Computed values

With PET-OMat-S+D3(BJ) (machine-learned potential), we obtain for monoclinic AlNbO4 in C2/m a volume of 12.0 Å³ per atom.